DFT results

TASK predicts that V_O near the a-HfO2/a-In2O3 interface (within a-In2O3, 6.5 Å beyond interface 1, first shell of 4 In) (remark: one site in one model; a metastable level in HSE06; the glass itself may hold the carrier; a charge may be bound only by the small cell; the same calculation in HSE06 missed its lab check) has an Et − Ev (+1/0), a-In2O3 of 1.76 eV.